Calculated properties

Compound  Case  Functional  Remark  Nuclear quadrupole coupling constant C_Q of ⁷¹Ga [MHz]  ηQ
amorphous In-Ga mixed oxide with a molar In-to-Ga ratio of 1:5  Ga atom (bonded to 5 O at 1.84 to 1.99 Å), defect-free, melt-quenched sample 7  r²SCAN  such values missed their lab check; a learned potential made the glass  -10.5  0.24